Crystal; Symmetry; Case; Method; Result
tetragonal rubidium aluminate(110); I-42d, #122; 4.0 Å film; HSE12s; calculated Eg 4.06 eV
rhombohedral CdAt2; R-3m, #166; Cd_i^× center, 24-atom cell; rVV10; "calculated width of the largest electronic gap close to EF 0.403 eV; calculated energy gap between occupied and unoccupied states 0.000 eV"